Computed values

Within phonons at Γ and the response to a field (r²SCAN+rVV10), chalcopyrite As2BeSn is found to have a DC dielectric constant specified in the AMSET settings of 13.2 and an effective polar phonon energy of 28 meV.